DFT results

When molybdic oxide-II is calculated with LDA, the relative energy E_rel (reference: Pnma structure) is -0.11 meV/atom. When NiAs-type zirconium monotelluride is calculated with MACE-MPA-0 (machine-learned potential), the relative energy E_rel (reference: Pnma structure) is 29.30 meV/atom. We ran LAK on cubic perovskite strontium zirconium oxide (remark: doubtful: it includes the strain energy of another functional's geometry) and found that its relative energy E_rel (reference: Pnma structure) is 48.45 meV/atom. When calcium fluoride (Pmc21) is calculated with PET-MAD-S 1.6+D3(BJ) (machine-learned potential), the relative energy E_rel (reference: Pnma structure) is 183.1 meV/atom. We ran SevenNet-l3i5+D3(BJ) (machine-learned potential) on barium hydride (Fm-3m) and found that its relative energy E_rel (reference: Pnma structure) is 10.05 meV/atom. When nickel monosilicide (P63/mmc) is calculated with LAK (remark: doubtful: it includes the strain energy of another functional's geometry), the relative energy E_rel (reference: Pnma structure) is 484.5 meV/atom. We ran PBEsol on germanium monosulfide (Fm-3m) (remark: doubtful: it includes the strain energy of another functional's geometry) and found that its relative energy E_rel (reference: Pnma structure) is 31.10 meV/atom. When hafnium monosilicide (Fm-3m) is calculated with r2SCAN (remark: doubtful: it includes the strain energy of another functional's geometry), the relative energy E_rel (reference: Pnma structure) is 257.8 meV/atom. We ran PBEsol on zinc-blende tin(II) sulfide and found that its relative energy E_rel (reference: Pnma structure) is 371.1 meV/atom. We ran PBE+D2 on ZrSi (F-43m) and found that its relative energy E_rel (reference: Pnma structure) is 1559 meV/atom. We ran SevenNet-0 (machine-learned potential) on tin(II) selenide (P63/mmc) (remark: doubtful: it includes the strain energy of another functional's geometry) and found that its relative energy E_rel (reference: Pnma structure) is 45.19 meV/atom. When barium carbonate (R32) is calculated with AM05 (remark: doubtful: it includes the strain energy of another functional's geometry), the relative energy E_rel (reference: Pnma structure) is 50.06 meV/atom. We ran PBE+D3(BJ) on barium iodide (P-3m1) and found that its relative energy E_rel (reference: Pnma structure) is 94.11 meV/atom. We ran SevenNet-0 (machine-learned potential) on platinum silicide (Fm-3m) and found that its relative energy E_rel (reference: Pnma structure) is 269.6 meV/atom. We ran WC on thorium monosilicide (P63/mmc) (NiAs-type starting geometry) (remark: doubtful: it includes the strain energy of another functional's geometry) and found that its relative energy E_rel (reference: Pnma structure) is 390.9 meV/atom. We ran PBEsol on C2S (P-3m1) and found that its relative energy E_rel (reference: Pnma structure) is 136.1 meV/atom. We ran PBE+rVV10L+U on CaCo2O4 (Cmcm) (remark: doubtful: it includes the strain energy of another functional's geometry) and found that its relative energy E_rel (reference: Pnma structure) is 113.6 meV/atom. When lithium tantalate (Cmcm) is calculated with r2SCAN+rVV10 (remark: doubtful: it includes the strain energy of another functional's geometry), the relative energy E_rel (reference: Pnma structure) is 117.9 meV/atom. When SrSi2-type barium disilicide is calculated with LDA (remark: doubtful: it includes the strain energy of another functional's geometry), the relative energy E_rel (reference: Pnma structure) is -40.14 meV/atom. When titania (anatase) is calculated with r2SCAN, the relative energy E_rel (reference: Pnma structure) is -67.08 meV/atom. When germanium difluoride (P212121) is calculated with PBE (remark: doubtful: it includes the strain energy of another functional's geometry), the relative energy E_rel (reference: Pnma structure) is -11.59 meV/atom. When magnesium orthosilicate (Pbam) is calculated with PBE+D4 (remark: doubtful: it includes the strain energy of another functional's geometry), the relative energy E_rel (reference: Pnma structure) is 142.6 meV/atom. We ran MACE-MPA-0+D3(BJ) (machine-learned potential) on boehmite (HAlO2) (Cmc21) and found that its relative energy E_rel (reference: Pnma structure) is 5.22 meV/atom. We ran BLYP on sodium antimonate (Pm-3m) (remark: doubtful: it includes the strain energy of another functional's geometry) and found that its relative energy E_rel (reference: Pnma structure) is 91.18 meV/atom.